DFT results

## Ag2CdMg in Fm-3m, neutral magnesium-site vacancy, 32-atom cell, from the pure elements
r2SCAN+rVV10 results
remark: doubtful: it includes the strain energy of another functional's geometry
defect formation enthalpy ΔH_f: 1.5 eV

## BaGa3Sn2 in P-3m1
PBEsol results
E_form: -0.3 eV/atom

## MgO4Sn3 in Pmm2, free-standing 2D crystal, 2 layers
r2SCAN+D3(BJ) results
cleavage energy: 0.5 J/m^2

## monoclinic CoGe in C2/m, (110) surface, 3.6 Å film
PET-OMat-S (machine-learned potential) results
surface energy γ: 1.3 J/m^2

## (10-10) C2NbTa surface in R-3m, 4.6 Å film
vdW-DF-cx results
workfunction: 4.3 eV

## H4K2Na2S3Se in Cm
PBE results
E_form: -0.7 eV/atom

## Bi3SbSe2Te4 in Pm, free-standing 2D crystal, 1 layer
PBE+D3(BJ) results
E_form: -0.2 eV/atom

## C2MoSi in P6_3mc, neutral carbon self-interstitial, 32-atom cell, from the pure elements
LDA results
remark: doubtful: it includes the strain energy of another functional's geometry
defect formation enthalpy ΔH_f: 1.9 eV